Computed values

Formula	Symmetry	System	Method	Remark	Result
GeS2	I-42d	+1.2% biaxial strain in the (110) plane	r2SCAN	-	strain energy 1.019 meV/atom; avg. in-plane stress (+ = tension) 0.563 GPa
PtNi2Co3	P4/mmm	on the lattice of PtNi2Al3	BEEF-vdW	without LO-TO splitting	maximum zone-center phonon frequency (no LO-TO splitting) 204 cm^-1
A15 V3Ge	Pm-3n, No. 223	uniaxial strain ∥ [001]: -1.5%	HSE12s	-	DOS near EF (about ±0.2 eV) 0.776 states/eV per atom; strain energy -0.883 meV/atom; uniaxial normal stress (compression negative) -2.721 GPa
PdPtGe	P4/nmm, No. 129	-	PBEsol	-	E_f -0.48 eV atom⁻¹
Si4C3Ge	I-42m	+0.5% uniaxial strain along [110]	MN12-SX	-	calculated minimum direct band gap 0.997 eV
PtPdSe4	P21/c	+1.5% biaxial strain in the (001) plane	r2SCAN+rVV10	-	lattice parameter a 5.820 angstrom; length of lattice vector b 5.963 angstrom; unit-cell parameter c 7.823 angstrom; density 7.553 g cm⁻³; average nearest-neighbor distance 2.428 angstrom; shortest Pd–neighbor distance in the first coordination shell 2.464 angstrom
In2HfCl2Br4	C2/m, No. 12	-	r2SCAN	-	orientationally averaged electronic relative permittivity εr,∞ 4.266; directionally averaged long-wavelength refractive index 2.066
Hf3SSe4Te	P3m1, No. 156	uniaxial strain ∥ [11-20]: +0.5%	HSE06+D3(BJ)	-	DOS near EF (about ±0.2 eV) 0.114 states/eV per atom; strain energy 0.221 meV/atom; uniaxial normal stress (compression negative) 0.586 GPa
Y2ScInN4	P4/mmm, No. 123	+3% (001) biaxial strain, out-of-plane dimension fixed	r2SCAN+D3(BJ)	-	calculated Eg 0.00 eV
Ba3SrTaNbS9	P3m1	-	PBEsol	-	E_f -1.58 eV atom⁻¹
YLu3Zr2P6	Amm2	-1.5% biaxial strain in the (010) plane	PBEsol	-	lowest Γ-point phonon frequency excluding acoustic modes (imaginary reported as negative) 80.34 cm^-1
TiNbRh4Al2	Pmm2, No. 25	-	LDA	doubtful: it includes the strain energy of another functional's geometry	E_f -0.61 eV atom⁻¹